rev-vdW-DF2 predicts that AlH2(Me-amd)* on Rh(111) (Me-amd: N,N'-dimethylacetamidinate) (remark: this method missed its lab check; a bond is so stretched that an adsorbate may be little more than its pieces; some starts fell apart, so it may be short-lived) has a surface binding energy of the adsorbate, Eb (negative if bound) of -3.66 eV and a formation energy relative to Al(s), CH4(g), NH3(g) and H2(g) of 0.45 eV.
PBE0-D3(BJ)//ωB97X-D3(BJ) predicts that the loss of Cl⁻ from AlCl(SH) on gas-phase electron attachment to leave neutral Al(SH) (remark: not checked against measurements) has a thermodynamic threshold energy at 0 K of -0.10 eV.
HSE06 hybrid DFT predicts that the N-for-O substitution in amorphous In-Zn oxide with 5 In to every 1 Zn (at an O site with original In–O bond lengths of 2.04, 2.07 and 2.11 Å, EF at the CBM, referenced to ½N2 and ½O2) (remark: a learned potential made the glass; not checked against measurements, and a related check on crystals missed; one site in one model) has an energy required to form the defect in charge state +1 of 4.61 eV and an energy required to form the defect in charge state -1 of 4.84 eV.
PBEsol + Boltzmann transport with a constant mean free path gives Nb3In (No. 223) (r2SCAN-optimized geometry) (remark: not checked against measurements; the lattice has imaginary phonons at 295 K in one or more functionals) a Δρ⊥/ρ0 (orbital, averaged over three axes, Bλ = 100 T·nm) of 3.0 %, a Δρ⊥/ρ0 (orbital, averaged over three axes, Bλ = 1000 T·nm) of 69 %, a longitudinal orbital magnetoresistance Δρ/ρ at Bℓ = 100 T nm, averaged over three axes of 1.0 % and a longitudinal orbital magnetoresistance Δρ/ρ at Bℓ = 1000 T nm, averaged over three axes of 11 %.
scalar-relativistic MP2 predicts that an isolated neutral B–Mn atom pair (lowest state identified, atoms colliding head-on, vs. initial relative kinetic energy) (remark: not checked against measurements) has a r_min(E = 3 eV) of 1.248 Å, a r_min(E = 10 eV) of 1.078 Å, a r_min(E = 100 eV) of 0.683 Å, a r_min(E = 300 eV) of 0.4969 Å, a r_min(E = 1000 eV) of 0.3112 Å and a r_min(E = 3000 eV) of 0.1898 Å.
r2SCAN meta-GGA gives a Si dangling bond back-bonded to three Si atoms near the Al2O3/Si(001) interface (0.9 Å into the Si from interface 1, the upper (001) face of Si against Al2O3, total charge +1, reaction: Si-H + H in a bond of the channel → bare Si + H2) (remark: one path at one site in one model; an end point may not be fully relaxed; the path dips below its start; the same calculation in HSE06 missed its lab check) an EIS − [E(DB⁰) + E(H2, gas) + E(h⁺ at Si VBM)] of 0.24 eV.
PBEsol on r²SCAN+rVV10 geometries gives a Pca2_1 ZrO2 (011) slab in vacuum (8 cation layers) (polar c axis, +3% in-plane biaxial strain, unpassivated, face labels refer to the polarization before relaxation) (remark: not checked against measurements) an energy of the equally strained parent crystal relative to the unstrained bulk monoclinic (P21/c) phase of 121.8 meV per cation.
r2SCAN meta-GGA gives F solute at the (11-22)[1-100] symmetrical tilt grain boundary in hcp Ru (substituted for the most compressed Ru atom, one solute atom per 0.95 nm² of grain boundary) (remark: this method missed its lab check) an energy of the segregated solute minus that of the solute on a substitutional site in bulk Ru of -0.23 eV.
binary-encounter-Bethe (BEB) theory on Hartree-Fock orbitals with an ωB97M-V threshold gives gaseous ZrF4(OMe2) (name: (dimethyl ether)tetrafluorozirconium) (remark: not checked against measurements; Hartree-Fock's electronic state may differ from DFT's) an electron-impact ionisation rate coefficient for Maxwellian electrons at kT = 2 eV of 4.9e-17 m³/s, an electron-impact ionisation rate coefficient for Maxwellian electrons at kT = 3 eV of 6.8e-16 m³/s, an electron-impact ionisation rate coefficient for Maxwellian electrons at kT = 5 eV of 7.3e-15 m³/s and an electron-impact ionisation rate coefficient for Maxwellian electrons at kT = 10 eV of 5.7e-14 m³/s.
HSE06 ΔSCF on r²SCAN+rVV10 geometries gives an S atom (in F2S; bonded to 2 F, and to O of the surface) of reacted SF4 (split into F2OS (with O from the slab, with no bond to the surface), HF (with H from the slab, with no bond to the surface) and F (on Al)) on amorphous Al2O3 with 7.2 OH per nm² (coverage 0.90 per nm²) (remark: its lab check passed, but had no case like this; one small patch, and a learned potential made the glass; the surface is metastable, as it has a lower form; other products may be lower; less sure, as electrons probably drifted into a level that the hole pulls down) an EB(S 2p3/2) (adsorbate-free surface E_vac = 0, calibrated to one experimental line) of 174.49 eV.
harmonic transition-state theory on RPBE//rev-vdW-DF2 predicts that the reaction CH3C(CH2)NCHCNC* → CH3C(CH2)NCHC* + CN* on Ni-terminated δ-Ni2Si(100) (axes b < a < c) (remark: the surface itself rearranges) has a lg(k_rev/s⁻¹) at 300 °C, site-normalised, unit coverages of 3.4.
ωB97X-D3(BJ) predicts that the bimolecular gas-phase abstraction step Cl + In(CH3)3 → In(CH2)(CH3)2 + HCl has an entropy of reaction at 298 K and 1 bar of 27.3 J/(mol K) and a change in zero-point energy on reaction of -15.5 kJ/mol.
r²SCAN+rVV10//rev-vdW-DF2 predicts that the reaction Al(C2H5)3* → Al(C2H5)2* + C2H5* on Al/Ni-terminated NiAl(110) precovered with 3.0 (Cp) per nm² (1.64 nm² surface supercell) (remark: the same calculation in rev-vdW-DF2 missed its lab check on clean surfaces' barriers; it binds differently on the clean surface; the clean surface's cell may differ in width) has a difference in gas-referenced transition-state energy between the covered and clean surfaces (covered − clean) of 1.57 eV.
rev-vdW-DF2 gives the band of the Si-H stretch of SiH bonded to Cl and two Si (one mode per cell) at the reacting site before the step Cl* + H* → HCl(g) (with one atom from each of two neighbouring top atoms that aren't dimerised (SiH-Cl and SiH-H); each site atom also has an outer H) on (001) face of silicon (2×1 structure, rest of the surface covered with H) (2.4 nm² supercell) a harmonic wavenumber of 2087 cm^-1.
scalar-relativistic r²SCAN predicts that an isolated neutral Kr–Rb atom pair (sign convention: + for a positive Rb end, state: lowest found) has a dipole moment at a separation of 2.2 Å of -0.57 D, a dipole moment at a separation of 2.4 Å of -1.17 D, a dipole moment at a separation of 2.6 Å of -1.64 D, a dipole moment at a separation of 2.8 Å of -1.88 D, a dipole moment at a separation of 3 Å of -1.95 D and a dipole moment at a separation of 3.25 Å of -1.86 D.
HSE06 ΔSCF on r²SCAN geometries gives an O atom (neighbours Zn at 1.90 Å (which has 4 O), Zn at 1.97 Å (4 O), Zn at 1.98 Å (3 O), Zn at 1.99 Å (5 O); 3.06 Å from the defect) at an O vacancy holding one H (charge +1; as H on metal; the missing O was bonded to 4 Zn; nearest metals Zn at 2.0 Å, Zn at 2.0 Å, Zn at 2.0 Å, Zn at 3.0 Å and Zn at 3.4 Å) in amorphous InGaZnO_x (In/Ga/Zn molar ratio 1/1/4) (remark: not checked against measurements; a learned potential made the glass; without the cell's charged background, about 0.2 eV higher per unit of positive charge) an O 1s core-level binding energy shift relative to the O average in the defect-free film of 0.49 eV.
r²SCAN+rVV10//rev-vdW-DF2 predicts that MoO(CH2CHCH2)(a) → Mo(CH2CHCH2)(a) + O(a) on the Mo(110) facet (remark: the same calculation in rev-vdW-DF2 missed its lab check) has an Ea from the adsorbed reactant of 0.92 eV.
transition-state theory on HSE06-D3(BJ)//r²SCAN+rVV10 gives the reaction Mo(cht)(CO)3 → Mo(cht)(CO)2* + CO (Mo(cht)(CO)3 = tricarbonyl(cycloheptatriene)molybdenum) on Cu2O(100) with 5.6 bridging OH per nm² (a model of copper's native oxide) (1.43 nm² cell, gas at 10 Pa) (remark: r2SCAN+rVV10 missed its lab check on sticking probabilities) an Arrhenius activation energy for reaction from the adsorbed state (250 °C) of 1.56 eV, a log k (base 10, k in s⁻¹) for the surface reaction from the adsorbed state at 250 °C of -2.8, a log10 of the back-reaction rate constant in s⁻¹ at 250 °C of 7.5 and a log10 of the reactive sticking coefficient at 250 °C of -11.4.
transition-state theory on ωB97M-V//PBE0-D3(BJ) gives the gas-phase reaction Nb(NtBu)(NEt2)3 + H2 → Nb(NtBu)H(NEt2)2 + HNEt2 (remark: not checked against measurements) a log10 of the pseudo-first-order rate coefficient (s⁻¹) at 200 °C under 100 Pa of the co-reactant of -9.5, a log10 of the pseudo-first-order rate coefficient (s⁻¹) at 300 °C under 100 Pa of the co-reactant of -7.3 and a log10 of the pseudo-first-order rate coefficient (s⁻¹) at 400 °C under 100 Pa of the co-reactant of -5.7.
detailed balance with unit sticking on optB88-vdW//rev-vdW-DF2 predicts that Al(C2H5)3 adsorbed on Al/Co-terminated CoAl(110) (remark: the same calculation in rev-vdW-DF2 missed its lab check on binding energies; some starts fell apart, so it may be short-lived) has a log10 of the rate constant for desorption in s⁻¹ at 200 °C of 1.2, a log10 of the rate constant for desorption in s⁻¹ at 300 °C of 4.2 and a log10 of the rate constant for desorption in s⁻¹ at 400 °C of 6.2.
HSE06 hybrid DFT gives the point defect C(Ge) in ordered GeSe0.75S0.25 (No. 2) (chemically ordered alloy, 2i site, 3 Se neighbors, mean bond length 2.55 Å) a donor level (+/0) above Ev of 0.66 eV and a donor level (+/0) below Ec of 0.81 eV.
optB88-vdW//r²SCAN+rVV10 gives the reaction [C5H13O2Si]* + Mo(CO)6 → [C5H13O2Si]Mo(CO)5* + CO at a full inhibitor layer of trimethoxy(propyl)silane (bound by Si(nPr)(OMe)3 + H* → SiC5H13O2* + CH4O; 2.8 per nm²) on amorphous SiO2 with 4.1 OH per nm² (1.45 nm² cell) (remark: not checked against measurements; one patch of a glass that a learned potential made; the slab has a lower form) an apparent activation energy relative to the separated reactants of 0.95 eV, a reaction barrier from the adsorbed state of 1.60 eV, a ΔEr for forming the adsorbed products from the non-interacting reactants of 0.70 eV and an overall reaction energy, separated reactants to separated products of 0.71 eV.
HISS gives the point defect Ta(i) in 4H-SiC (total spin moment of 0 μB in the +1 charge state and 1 μB in the 0 charge state) (remark: a lower electronic state was found; other motions may carry the capture; such barriers missed their lab check, and real ones can be far lower) a Marcus barrier height for electron trapping at the defect with charge +1 of 0.07 eV.
rev-vdW-DF2 gives substitutional defect C_S in an unsupported 1T-PtS2 sheet one monolayer thick (remark: a lower bound, as the guest's own compounds aren't counted; not checked against measurements) a formation energy for q = 0, Pt-rich, with μ_C set by graphite of 3.10 eV and a formation energy for q = 0, S-rich, with μ_C set by graphite of 3.60 eV.